MACE-MPA-0+D3(BJ) (machine-learned potential) run on InB3N3As (Pmm2, no. 25) finished: volume per atom = 19.4 Å^3/atom